Ge-doped Si(001) with −4% applied strain in Te ambient (Δμ_Te = −0.35 eV) by DFT (r2SCAN) → surface energy per unit area 0.614 J/m^2, distance from a phase boundary 0.72 eV, seg. energy -0.0114 eV
tetragonal Cd$_{2}$GeS$_{4}$ in I$\bar{4}$, #82 by DFT (r2SCAN) → average volume per atom 23.9 Å3/atom
tetragonal Ni$_{5}$GeTe$_{2}$ in I4/mmm, #139, (001) surface by RPBE → DFT-RPBE adsorption energy E$_{ads}$ of O 2.52 eV, adsorption energy of OOH calculated with the RPBE functional 4.51 eV, RPBE adsorption energy of O relative to that of OOH -1.99 eV
hexagonal CsRh$_{3}$Pb$_{5}$ in P6/mmm, #191 by DFT (PBE) → theoretical density 8.76 g/cm^3, formation energy ΔE$_{cp}$ relative to the most competing phases 8 meV atom⁻¹, cohesion energy 3.73 eV atom⁻¹, Fermi-level density of states 0.77 per eV per atom